{"compound": "layer of atomic N on the ferromagnetic Co(0001) surface", "system": "N at a coverage of 10.5 × 10¹⁸ atoms m⁻²", "method": "RPBE on rescaled rev-vdW-DF2 geometries", "remark": "the same calculation in rev-vdW-DF2 missed its lab check on pure metals", "E_ads per N atom vs. gas-phase NH₃ − (3/2) H₂, negative when exothermic [eV]": 1.13}